Calculated properties

compound & system & theory & remark & mean optical dielectric constant \\
\hline
monoclinic (P21/c) HfO2 with Y on 3.12% of the cation sites and F on 1.56% of the anion sites & stress-free, one quasi-random Hf31YO63F cell & LDA & not checked against measurements & 4.93 \\
polar Pca2₁ Hf$_{0.25}$Zr$_{0.75}$O$_2$ containing Ba on 3.12% of cation sites together with compensating O-site vacancies on 1.56% of O sites & zero stress, one Zr$_{24}$Hf$_7$BaO$_{63}$ special quasirandom structure (SQS) & r²SCAN & not checked against measurements & 4.93 \\
polar orthorhombic (Pca21) Hf0.5Zr0.5O2 with Sc on 3.12% of the cation sites and H on 1.56% of the anion sites & stress-free, one quasi-random Zr16Hf15ScO63H cell & HSE06 & not checked against measurements & 4.56 \\
polar Pca2₁ Hf$_{0.5}$Zr$_{0.5}$O$_2$ containing Tm on 12.5% of cation sites together with compensating O-site vacancies on 3.12% of O sites & zero stress, one Hf$_{14}$Zr$_{14}$Tm$_4$O$_{62}$ special quasirandom structure (SQS) & r²SCAN & not checked against measurements & 4.71 \\
polar Pca2₁ Hf$_{0.5}$Zr$_{0.5}$O$_2$ containing Li on 6.25% of cation sites together with compensating O-site vacancies on 4.69% of O sites & zero stress, one Hf$_{15}$Zr$_{15}$Li$_2$O$_{61}$ special quasirandom structure (SQS) & PBEsol & not checked against measurements; the polar phase is strongly distorted & 5.11 \\
vacancy-compensated, anion-doped Pca2₁ HfO$_2$ with C on 3.12% of anion sites and 3.12% of O sites empty & Hf$_{32}$C$_2$O$_{60}$ supercell, zero stress & r²SCAN & not checked against measurements & 5.28 \\
tetragonal (P42/nmc) Hf0.5Zr0.5O2 with N on 3.12% of the anion sites and compensating vacancies on 1.56% of the O sites & clamped to the polar phase's (111) plane at 0% biaxial strain, in its own lowest orientation, one quasi-random Hf16Zr16O61N2 cell & r²SCAN+rVV10 & not checked against measurements & 5.03 \\
tetragonal polymorph of ZrO$_2$ (P42/nmc) with 3.12% of its cation sites taken by Al and 3.12% by V & zero stress, one Zr$_{30}$AlVO$_{64}$ special quasirandom structure (SQS) & PBEsol & not checked against measurements & 5.59 \\